We ran r2SCAN+rVV10 on NbCr2Se2S4 [Cm] and found that its formation energy per atom is -0.93 eV atom⁻¹.

We ran GW (G0W0 from r2SCAN) on neutral Al(Sb) (site 2 of 3) in GaAl5As3Sb3 [Pm] (simulation box of 48 atoms) (remark: doubtful) and found that its computed largest energy gap near the Fermi level is 0.601 eV and its computed energy of the lowest unoccupied state relative to the highest occupied state is 0.601 eV.

We ran rVV10+U on the alpha-UO3(10-10) surface [P-3m1] (13.0 Å slab) and found that its valence band maximum below the vacuum level is 7.57 eV.

We ran HSE06 on neutral Va(Bi) in Na3Sr2CaSb2Bi [Amm2] (simulation box of 36 atoms) (remark: doubtful: the step to a band edge, which was taken from another method's bands, may not hold here) and found that its computed largest energy gap near the Fermi level is 0.239 eV and its computed energy of the lowest unoccupied state relative to the highest occupied state is 0.000 eV.

When intermetallic Ni5CuAu3 [Imm2] is calculated with EAM (force field), the bulk modulus is 124 GPa.

We ran GFN1-xTB (tight binding) on Sb(Nb) (site 2 of 2) in niobium tin sulfide Nb3SnS6 [P6322] (sublattice concentration 1/12) and found that its density of states N(E) averaged over approximately E_F ± 0.4 eV is 0.771 states/eV per atom.

We ran MACE-MPA-0 (machine-learned potential) on neutral Va(Al) (next to 4 P) in Al3B2P3As2 [R3m] (70-atom supercell, referenced to the pure elements) and found that its defect formation enthalpy ΔH_f is 2.38 eV.

We ran LC-ωPBE on Cl(F) (2-fold site) in rubidium potassium aluminum fluoride RbKAlF5 [Pmmm] (sublattice concentration 1/20) and found that its computed largest energy gap near the Fermi level is 12.81 eV and its computed energy of the lowest unoccupied state relative to the highest occupied state is 12.81 eV.

We ran SOGGA on Pb(Ag) in intermetallic Sc2IrAg [P4/mmm] (sublattice concentration 1/8) and found that its density of states N(E) averaged over approximately E_F ± 0.4 eV is 0.613 states/eV per atom.

When the intermetallic SrCa2Al(110) surface [P4mm] (8.2 Å slab) is calculated with AM05, the WF is 1.95 eV.

We ran PBEsol+DMFT on intermetallic Ta2MnCuPt12 [I4/mmm] and found that its largest persistent d-electron local moment in the paramagnet is 4.095 μB and its maximum instantaneous local moment of a d shell is 4.175 μB.

When the (110) surface of lithium calcium cobalt hydride LiCaCoH6 [F-43m] (4.7 Å slab) is calculated with LDA, the electron affinity is 2.73 eV.